First-principles data

r²SCAN run on TaTiSiC3 (space group No. 156) finished: enthalpy of formation = -0.2 eV atom⁻¹
HSE run on Hf3TiRh4Bi4 (space group P-43m) finished: enthalpy of formation = -0.9 eV atom⁻¹
DFT-LDA run on MgHgZn2Te4 (space group No. 160) finished: enthalpy of formation = -0.4 eV atom⁻¹
PET-OMAD-S (machine-learned potential) run on LiCdAs (space group No. 186) finished: enthalpy of formation = -0.4 eV atom⁻¹